Calculated properties

With r2SCAN meta-GGA, we obtain for tetragonal Ga$_{3}$PtCa (space group I4mm) a density ρ of 7.65 g/cm^3, an energy above the convex hull of competing phases of 26 meV atom⁻¹, a cohesive energy of 3.98 eV atom⁻¹ and a D(E$_{F}$) of 0.37 per eV per atom.